At the ωB97M-V//ωB97X-D3(BJ) level, the vapor-phase conversion of MoI4 into MoH2I4 via H2 oxidative addition shows an Eckart transmission coefficient at 100 °C for the highest-energy transition state of the singlet path of 1, an Eckart transmission coefficient at 200 °C for the highest-energy transition state of the singlet path of 1, an Eckart transmission coefficient at 300 °C for the highest-energy transition state of the singlet path of 1 and an Eckart transmission coefficient at 400 °C for the highest-energy transition state of the singlet path of 1. According to DFT (r2SCAN), an interstitial O2 molecule in amorphous In-Ga-Zn oxide (In:Ga:Zn = 4:1:1) (mean over sites beside voids) (remark: a learned potential made the glass; not checked against measurements; it may sooner change its charge at most sites; a lower hop is often missed; one hop doesn't show how mobile it is; the sites that gave a value needn't be typical) has a minimum activation energy for a single O2 diffusion jump in the 0 charge state of 1.70 eV. At the r2SCAN+rVV10//rev-vdW-DF2 level, the reaction Mo(NH3)I2* → Mo(NH2)(HI)I* on Mo/N-terminated β-Mo2N(001) (remark: this method puts whole depositions too far uphill) shows a ΔE of reaction with adsorbates at infinite separation of 1.41 eV. At the DFT (PBEsol) level, the band of the umbrella of CH3 bonded to Si (3 modes per cell) at the reacting site after the step SiMe3Cl → SiMe3* + Cl* on clean TiN(100) (supercell cross-section 1.2 nm²) (remark: not checked against measurements; the product may have lower forms) shows an infrared intensity per cell for polarization perpendicular to the surface of 16 km/mol. According to G0W0@ωB97X-D3(BJ)//ωB97X-D3(BJ), gaseous MoCl3(NEtMe) (name: trichloro(ethylmethylamido)molybdenum) (remark: not checked against measurements) has a binding energy of occupied level 7, counted from the highest, with levels of like energy grouped of 11.7 eV, a binding energy of occupied level 8, counted from the highest, with levels of like energy grouped of 12.2 eV, a binding energy of occupied level 9, counted from the highest, with levels of like energy grouped of 12.3 eV, a binding energy of occupied level 10, counted from the highest, with levels of like energy grouped of 12.6 eV, a binding energy of occupied level 11, counted from the highest, with levels of like energy grouped of 13.0 eV and a binding energy of occupied level 12, counted from the highest, with levels of like energy grouped of 13.2 eV. At the DFT (r2SCAN) level, Ag on V's site in V2N (P-31m) shows a partial charge on silver from Bader analysis of -0.22 e, an Ag magnetic moment of 0 Bohr magnetons, a relaxation volume of 6.1 Å³, a minimum Ag-N distance of 2.19 angstrom and a minimum Ag-V distance of 2.66 angstrom. According to DFT (r2SCAN), interstitial Ni in amorphous Si4O5N2 (defect charge +1, energetically preferred site of each cell, arithmetic mean over cells) (remark: this method missed its lab check; a learned potential made the glass) has a distance from Ni to its nearest neighbor of 1.96 angstrom. At the RPBE//rev-vdW-DF2 level, SiH3CH3* dissociation to SiH2CH3* + H* over Si-precovered, Si-terminated TaSi2(10-12) (11.8 adatoms/nm²) (cell cross-section 1.53 nm^2) (remark: the reactant is unbound in this method, so this means little) shows a forward barrier E_a,fwd, referenced to the adsorbed reactant of 0.53 eV. According to rev-vdW-DF2, the band of the symmetric C-H stretch of CH3 bonded to Si (2 modes per cell) at the reacting site after the step O-H* + SiMe3(OMe) → O-SiMe2(OMe)* + CH4 on α-cristobalite SiO2(101) with 4.9 single silanols per nm² (1.6 nm² cell) (remark: not checked against measurements; the product may have lower forms) has an infrared intensity per cell for polarization perpendicular to the surface of 4.8 km/mol. According to DFT (r2SCAN), an O atom (bonded to 2 In, 1 Ga and 1 Zn; 2.06 Å from the defect) at an O vacancy with one H 4.2 Å away (charge -1; as H on metal; the missing O was bonded to 2 In, 1 Ga and 1 Zn; the metals nearest to the vacant site are In at 1.6 Å, In at 2.0 Å, Zn at 2.2 Å, Ga at 3.3 Å and Ga at 3.4 Å) in amorphous InGaZnO4 (remark: such values missed their lab check; a learned potential made the glass; metals trap two of the electrons, and in HSE06 such forms are almost never as stable as charge +1) has a ¹⁷O quadrupolar coupling constant C_Q of 1.85 MHz and a quadrupolar asymmetry of 0.40. At the rev-vdW-DF2 level, the reaction Cu(vtms)* → Cu* + vtms* on Al/Cu-terminated θ-CuAl2(101) (vtms: vinyltrimethylsilane, SiC5H12) (remark: the saddle has no imaginary mode on a rigid slab) shows a transition-state Cu–C bond length for the bond being broken of 3.09 angstrom, a net adsorbate charge at the transition state from Bader analysis of -2.41 e and a ΔE_ZPE‡ for the forward reaction of -0.02 eV. According to LAK on r2SCAN geometries, a Zn atom (neighbours O at 1.94, 1.95 and 2.00 Å; nearest metal Zn at 2.51 Å; 2.19 Å from the defect) at an O vacancy holding one H (charge 0; as H on metal; the missing O was bonded to 5 Zn; nearest metals Zn at 2.0 Å, Zn at 2.2 Å, Zn at 2.2 Å, Zn at 2.4 Å and Zn at 2.5 Å) in amorphous Ga-Zn-O with Ga:Zn = 1:5 (remark: not checked against measurements; a learned potential made the glass; it may ionize in a larger cell; the isotropic part lacks core polarization; this form is never the stable one in HSE06) has an A_iso(⁶⁷Zn) of 223 MHz, a ⁶⁷Zn hyperfine tensor eigenvalue closest to zero of 210 MHz, a ⁶⁷Zn hyperfine tensor eigenvalue of second-largest magnitude of 214 MHz and a ⁶⁷Zn hyperfine principal value (largest in magnitude) of 243 MHz. At the PBEsol on HSE06 geometries level, Be_{Si} in diamond cubic Si (charge -1, spin 1/2, about Cs symmetry, nucleus: Si with 4 Si at 2.36 to 2.38 Å, 5.78 Å from the atom with the most spin, mean of 2 alike) (remark: probably depends on the cell's size) shows a ∫(ρ↑ − ρ↓) dV over the atom's Voronoi cell of 0.026 electrons. According to HSE06 on r2SCAN geometries, an In atom (bonded to 5 O at 2.06 to 2.20 Å) in amorphous In-Ga oxide (In:Ga = 1:1) (defect-free, quenched sample 8) (remark: such values missed their lab check, which had only other elements; a learned potential made the glass; the sign means little, as η is near 1) has a C_Q(¹¹⁵In) of -160 MHz. According to DFT (r2SCAN), Ta_{i} in zinc-blende GaAs (N↑ − N↓ equivalent to 3 μB at q = +2 and 2 μB at q = +1) (remark: this method missed its lab check) has a (2+/+) charge transition level above the VBM of 0.65 eV and a (2+/+) charge transition level below the CBM of 0.31 eV. At the TASK on r2SCAN geometries level, GaP (space group F-43m) doped with Be to 1.5×10²¹ cm⁻³ (6.25% substitution of Ga) (neutral dopants in a periodic supercell, undoped r2SCAN lattice parameters, without SOC) (remark: not checked against measurements) shows a doping-induced valence band edge shift (aligned at the host cores) of 0.099 eV, a band-unfolding weight of the VBM state of 98 %, a Be contribution to the valence band maximum of 1.0 %, a doping-induced conduction band edge shift (aligned at the host cores) of 0.091 eV, a spectral weight retained by the conduction band edge of 96 % and a Be contribution to the conduction band minimum of 0.8 %.